Simulation summary

Crystal, Theory, Thermal ionisation energy of the acceptor [eV]
"GaN with 10^16.6 magnesium dopant atoms per cubic centimetre, synthesized at 1400 °C with the anion share set to 1", VASP (PBEsol with hybrid band edges), 0.529
"crystal of CuScO2 grown at anion share 1, copper share 1 and a temperature of 890 °C, with magnesium doping of 10^20.6 per cm³", HSE06 with PBEsol spin-orbit and vibrational shifts, 0.256
"CuGaSe2 grown in a hydrogen ambient (10^0 bar, 950 °C, anion share 0.9, Cu share 1) with Zn at a doping level of 10^20.7 cm⁻³ and given a post-growth anneal at 400 °C", HSE (33% exact exchange), 0.0408
"Cu2O, doped with 10^18 cm⁻³ Na, grown at 1000 °C with anion share 1", VASP (PBEsol), 0.145